According to TPSS, a nanosheet of Sn4Ge4Se5Te3 (No. 6) (2L) (remark: doubtful: the cells may differ in a second way, such as a distortion that only some of them made, so their differences needn't come from the stated change) has a computed minimum direct band gap of 0.440 eV. At the DFT (r2SCAN) level, rock-salt TiO shows a length of lattice vector a of 4.268 angstrom, a ρ of 5.458 g/cm3, a ⟨dNN⟩ of 2.134 angstrom and an O–neighbour distance averaged over the 6 closest atoms of 2.134 angstrom. Experiment gives TiO (Fm-3m) a = 4.17 Å (α, face-centred cubic) and a density of 4.88 g/cm³ (cubic NaCl type).